conversion of adsorbed CH3CH and adsorbed oxygen into adsorbed CH2CH and adsorbed OH on Ru(10-15); r2SCAN+rVV10//rev-vdW-DF2 (remark: the same calculation in rev-vdW-DF2 missed its lab check); activation energy relative to the separately adsorbed reactants 1.50 eV
conversion of adsorbed CH3C(O)CHCCHC and adsorbed oxygen into adsorbed CH2C(O)CHCCHC and adsorbed OH on Ir(111); RPBE//rev-vdW-DF2 (remark: the barrier may be too low, as DFT didn't follow the whole path); activation energy relative to the separately adsorbed reactants 1.25 eV
reaction Rh(Me-amd)* + H* → Rh* + HMe-amd* on Si-terminated MnP-type RhSi(011) (axes b < a < c), HMe-amd: N,N'-dimethylacetamidine, Me-amd: N,N'-dimethylacetamidinate; RPBE//rev-vdW-DF2 (remark: the saddle is only one stage's, and another may be higher; DFT didn't follow the whole path); activation energy relative to the separately adsorbed reactants 0.86 eV
Al(CH3)2* + RhF6* → Al(CH3)2F* + RhF5* on RhAl(110) (Al/Rh termination); r2SCAN+rVV10//rev-vdW-DF2 (remark: the same calculation in rev-vdW-DF2 missed its lab check; only an estimate, as no saddle converged; the top lies below the separated reactants or products); activation energy relative to the separately adsorbed reactants -1.47 eV
*Al(CH3)2Cl + *TiI4 → *Al(CH3)2ClI + *TiI3 on Al-terminated Al3Ti(110); r2SCAN+rVV10//rev-vdW-DF2 (remark: the same calculation in rev-vdW-DF2 missed its lab check; an adsorbate has partly split; may include the slab's own magnetism; close to its periodic image, so may depend on the cell's size; only an estimate, as no saddle converged); activation energy relative to the separately adsorbed reactants 0.02 eV
reaction Co(tmeda)Cl* + Al(CH3)2Cl2* → Co(tmeda)(CH3)Cl* + Al(CH3)Cl2* on Al/Co-terminated CoAl(110), tmeda: tetramethylethylenediamine; optB88-vdW//rev-vdW-DF2 (remark: the same calculation in rev-vdW-DF2 missed its lab check; a bond is so stretched that an adsorbate may be little more than its pieces; a pose with a barely broken bond is lower; the barrier may be far too high, as the path may not begin at the reactant's lowest pose; only an estimate, as no saddle converged); activation energy relative to the separately adsorbed reactants 2.80 eV
elementary step *EtCp + *O → *cyclo[C(CHCH3)CHCHCHCH] + *OH over Ni(111); rev-vdW-DF2 (remark: this method missed its lab check; the barrier may be too low, as DFT didn't follow the whole path); activation energy relative to the separately adsorbed reactants 0.98 eV
conversion of adsorbed RhCl2 and adsorbed hydrogen into adsorbed RhCl and adsorbed HCl on Rh(111); RPBE//rev-vdW-DF2 (remark: only an estimate, as no saddle converged; the top lies below the separated reactants or products); activation energy relative to the separately adsorbed reactants 1.35 eV
Al(CH3)2* + TiBr4* ⟶ Al(CH3)2Br* + TiBr3* step at the Al-terminated γ-TiAl (110) slab; rev-vdW-DF2 (remark: this method missed its lab check; a lower minimum lies just before the saddle); activation energy relative to the separately adsorbed reactants 0.04 eV
the reaction AlH3Cl* + ScCl2* → AlH2Cl* + ScHCl2* on Al/Sc-terminated Al3Sc(111); RPBE//rev-vdW-DF2 (remark: the barrier may be too low, as DFT didn't follow the whole path; a lower minimum lies just before the saddle; the top lies below the separated reactants or products); activation energy relative to the separately adsorbed reactants -0.44 eV
the reaction TiF* + H* → Ti* + HF* on N/Ti-terminated TiN(100); RPBE//rev-vdW-DF2 (remark: a structure isn't fully relaxed; freeing the products takes more than this barrier; a reactant or product has no intact minimum); activation energy relative to the separately adsorbed reactants 2.12 eV
reaction Mo((CH3)3CNH)N* + H* → MoN* + (CH3)3CNH2* on Mo/N-terminated β-Mo2N(001); r2SCAN+rVV10//rev-vdW-DF2 (remark: the same calculation in rev-vdW-DF2 missed its lab check; the saddle is only one stage's, and another may be higher; DFT didn't follow the whole path); activation energy relative to the separately adsorbed reactants 2.10 eV
*Ta(CH3)2(NH2)Cl2 + *H → *Ta(CH3)(NH2)Cl2 + *CH4 step over N-terminated ε-phase TaN(10-11); optB88-vdW//rev-vdW-DF2 (remark: the same calculation in rev-vdW-DF2 missed its lab check); activation energy relative to the separately adsorbed reactants 1.44 eV
SiI* + H* → HI* + Si* step on the Si-terminated (110) facet of Mo5Si3; RPBE//rev-vdW-DF2; activation energy relative to the separately adsorbed reactants 1.91 eV
the reaction MoOF4* + AlH3* → AlH3F* + MoOF3* on Mo(110); optB88-vdW//rev-vdW-DF2 (remark: the same calculation in rev-vdW-DF2 missed its lab check; a reactant or product has no intact minimum; further bonds break past the saddle); activation energy relative to the separately adsorbed reactants 0.45 eV
conversion of adsorbed CH3N(CH2)CH3 and adsorbed oxygen into adsorbed CH3N(CH)CH3 and adsorbed OH on W(110); RPBE//rev-vdW-DF2; activation energy relative to the separately adsorbed reactants 1.41 eV